* (101) surface of α-cristobalite SiO2 with a single-silanol density of 4.9 nm⁻², Cl atom (in Cl4Ta; bonded to Ta; accepting an H bond from O; one of 3 alike) of the adsorbed product of the step O-H* + TaCl5 → O-TaCl4* + HCl, coverage 0.61 per nm²: PBEsol ΔSCF on r2SCAN+rVV10 geometries (remark: its lab check passed, but had no case like this; the product may have lower forms) BE(Cl 2p3/2) relative to E_vac of the surface prior to adsorption (single-line experimental calibration) 204.75 eV